Calculated properties

Compound; Case; Method; Remark; Isotropic C-13 hyperfine parameter of the atom with the largest spin population, charge +1 [MHz]
N on C's site with added H near the interface of SiO2 on 4H-SiC(11-20); 2.4 Å into the 4H-SiC from interface 1; HSE06; "one site in one model; this method missed its lab check"; 56.0